Task: estimate the DFT-r2SCAN result for an O atom (bonded to 1 In and 2 Ga; 3.04 Å from the defect) at interstitial H (charge -1; as a hydroxyl; nearest metals Ga at 2.5 Å, Zn at 2.5 Å, In at 2.7 Å, Zn at 3.0 Å and In at 3.1 Å) in low-density amorphous InGaZnO₄ (5.24 g/cm³) (remark: such values missed their lab check; a learned potential made the glass; it may ionize in a larger cell; metals trap two of the electrons, and in HSE06 such forms are almost never as stable as charge +1; includes a lasting rearrangement of the glass).
Answer: ¹⁷O quadrupolar coupling constant C_Q 5.46 MHz and EFG asymmetry parameter η 0.42